Computed values

We ran r²SCAN on KCs3H4S2Se2 (space group P1, no. 1) and found that its mean distance from K to its 10 nearest neighbours is 3.492 Å.